Q: What does GW (G0W0 from r2SCAN) give for MgLiKSe₂ in I4̄m2, #119?
A: The computed energy gap is 4.3 eV.

Task: estimate the HSE06+BSE result for barium aluminate in Ama2, #40 (ε_biax = +2% in the (001) plane, all other strains zero).
Answer: index of refraction n at a wavelength of 589 nm accounting for electron-hole attraction 1.789
As measured, unstrained BaAl2O4 (P63) has a refractive index of 1.683 (at 589 nm).

Q: What does LAK give for AlAuZr in P6₃/mmc, #194 (remark: doubtful: it includes the strain energy of another functional's geometry)?
A: The E_form is -0.6 eV atom⁻¹.

Task: estimate the DFT (r2SCAN) result for SnGeO2 in P4/nmm (-1% uniaxial strain along [100]).
Answer: computed energy gap 0.9 eV